Calculated properties

Si(001)-(2×1) with all other surface sites capped by Br, reaction GeH4(g) → GeH3* + H* (dissociative adsorption) at the two atoms of one dimer (bare Si and bare Si), periodic surface cell, 2.36 nm² / transition-state theory on HSE06-D3(BJ)//r2SCAN+rVV10 with a ωB97M-V cluster correction (remark: r2SCAN+rVV10 missed its lab check on barriers) / log10 of the rate constant of crossing the barrier in s⁻¹ (from the adsorbed state, 800 °C): 10.8 / log10 of the rate constant of crossing the barrier in s⁻¹ (from the adsorbed state, 1000 °C): 11.0